BaO₂Pb (Pma2, No. 28)
functional: MACE-MPA-0 (machine-learned potential)
formation energy: -1.95 eV/atom

ordered CuIn₀.₅Al₀.₅O₂ (P3̄m1, No. 164)
functional: DFT (r2SCAN)
formation energy: -1.70 eV/atom

HfN₂W (P3̄m1, No. 164)
functional: DFT (PBEsol)
formation energy: -0.94 eV/atom

B₄InSb₅ (R3m, No. 160)
functional: r2SCAN+rVV10
remark: doubtful: it includes the strain energy of another functional's geometry
formation energy: 0.36 eV/atom

S₉SeSn₄V (P3m1, No. 156)
functional: DFT (LDA)
remark: doubtful: it includes the strain energy of another functional's geometry
formation energy: -0.55 eV/atom

AlAs₂B₄N₃ (Cm, No. 8)
functional: DFT (r2SCAN)
remark: doubtful: it includes the strain energy of another functional's geometry
formation energy: -0.39 eV/atom

B₂Ni₂O₇Sr (C2, No. 5)
functional: PBE+U
formation energy: -2.12 eV/atom

Cd₂HgSeTe₂ (P3m1, No. 156)
functional: DFT (PBE)
formation energy: -0.40 eV/atom

In₃N₈V₃ (Pm, No. 6)
functional: DFT (PBE)
remark: doubtful
formation energy: -0.23 eV/atom

AsGaSe₂Te (R3m, No. 160)
functional: PBE+D3(BJ)
formation energy: -0.17 eV/atom

ordered NiSi₀.₂₅Ge₀.₇₅ (R3, No. 146)
functional: PET-OMat-S (machine-learned potential)
formation energy: -0.21 eV/atom

CsKMgSe₂ (P4̄m2, No. 115)
functional: DFT (r2SCAN)
formation energy: -1.03 eV/atom

ordered Ge₀.₇₅Si₀.₂₅ (P6₃mc, No. 186)
functional: DFT (PBE)
formation energy: 0.03 eV/atom

B₂CrIr₂Ti (P6̄2m, No. 189)
functional: DFT (PBE)
formation energy: -0.62 eV/atom

Cs2HgSe (Fm-3m)
functional: PBE+D3(BJ)
formation energy: -0.80 eV/atom

SbSe₃Y (Immm, No. 71)
functional: MACE-MPA-0 (machine-learned potential)
remark: doubtful: it relaxed to a cell whose proportions differ from the given one's by over 8%
formation energy: -0.82 eV/atom

Al₂N₅Sc₂Y (Imm2, No. 44)
functional: DFT (LDA)
formation energy: -1.74 eV/atom

CoF₆FeK (P321, No. 150)
functional: PBE+U
formation energy: -2.67 eV/atom

AgGaInPt (F4̄3m, No. 216)
functional: DFT (PBEsol)
formation energy: -0.07 eV/atom

Ag₇LiO₄ (C2/m, No. 12)
functional: PBE+D3(BJ)
remark: doubtful: it includes the strain energy of another functional's geometry
formation energy: -0.23 eV/atom

Mn9CrV2O16 (C2/m)
functional: PBE+U
formation energy: -2.17 eV/atom

BCFeY (P4mm, No. 99)
functional: DFT (PBEsol)
formation energy: -0.20 eV/atom

ordered Ge₁.₅Si₁.₅N₄ (Pm, No. 6)
functional: DFT (PBEsol)
remark: doubtful: it includes the strain energy of another functional's geometry
formation energy: -0.71 eV/atom

CdSb₂Si (P4/mmm, No. 123)
functional: DFT (PBE)
formation energy: 0.36 eV/atom